Calculated properties

At the r2SCAN level, tetragonal intermetallic MgIr4Zn8 (I4/mmm, no. 139) shows a calculated band gap with spin-orbit coupling of 0.00 eV.
At the r2SCAN level, tetragonal terbium copper germanide TbCu2Ge2 (I4/mmm, no. 139) shows a quadrupole coupling size (Ge) of 27.3 MHz and a highest NQR line (Ge) of 4.54 MHz.
At the r2SCAN level, tetragonal intermetallic HfPt2Au (P4/mmm, no. 123) shows an interband ε2 (3 eV) of 16 and an interband ε2 (5 eV) of 15.
According to r2SCAN, tetragonal gold indium tin antimonide Au4InSnSb2 (I4/mmm, no. 139) has a reflectance (450 nm) of 84 %, a reflectance (550 nm) of 82 %, a reflectance (633 nm) of 78 % and a reflectance (650 nm) of 77 %.